Calculated properties

DFT (PBEsol) predicts that the (100) surface of Zr2SiGe (Pmn21) (9.6 Å film) has a density of states within about 0.2 eV of the Fermi level of 0.390 states/eV per atom.
PET-OMat-S (machine-learned potential) predicts that Ga12 Sb1 Se3 Te8 (#8) (close dopant pair) (remark: doubtful: it includes the strain energy of another functional's geometry) has an interaction energy of the pair (negative for attraction) of -0.115 eV.
rev-vdW-DF2 gives CrCl3 (P3212) a largest spin moment on one atom of 2.842 μB. When it is measured, the ordered moment is 2.82 μB (for Cr, 4.2 K).
EAM (force field) gives Fe1 Ni3 (#225) (remark: doubtful: the cell and its end members may not have kept one structure) an energy of mixing from Fe and Ni in the Im-3m structure of 39.07 meV/atom.